DFT results

At the HISS level, cubic MnIrCoPb (F-43m, #216) (external pressure of 12 GPa) shows a volume of 14.9 Å³/atom.
According to r2SCAN+SOC, IrAgCu2 (P4/mmm) has a volume of 13.7 Å³/atom.
At the PET-OMat-S (machine-learned potential) level, trigonal BaPbWO6 (P312, #149) shows a volume of 17.3 Å³/atom.
According to OFR2, orthorhombic LaCoC2 (Amm2, #38) has a volume of 13.4 Å³/atom.